First-principles data

Calculations on a (010) slab of Pb$_{4}$SSe$_{4}$Sn (C2/m) (thickness t = 4.3 Å) with optB88-vdW yield an ionization energy of 4.7 eV.
With DFT (PBEsol), we obtain for a (100) slab of ordered In$_{0.6}$Al$_{0.4}$P$_{0.2}$As$_{0.8}$ (Imm2) (thickness t = 4.1 Å) a surface energy of 0.6 J/m².